Simulation summary

crystal; symmetry; system; functional; result
Mg2TiB6; P6/mmm, No. 191; spin-orbit: if heavy; DFT-r2SCAN; "logarithmic average phonon frequency ω_log 61.4 meV; intrinsic London penetration depth from r²SCAN, with any correction for spin-orbit coupling 50 nm; ξ_clean (r²SCAN, incl. spin-orbit coupling correction, if any) 128 nm; relative width of the superconducting gap distribution on the Fermi surface in r2SCAN, with any spin-orbit coupling correction 258 %; λ × mean-squared phonon energy from r2SCAN (SOC correction included, if any) 2285 meV²"
V5WSi2; P-4m2, No. 115; -; DFT-PBEsol; "logarithmic average phonon frequency ω_log 26.0 meV; defect-free London length λ_L 102 nm; intrinsic coherence length ξ_0 4 nm; relative width of the superconducting gap distribution on the Fermi surface 62 %; twice the first moment of the Eliashberg function α²F(ω) 904 meV²"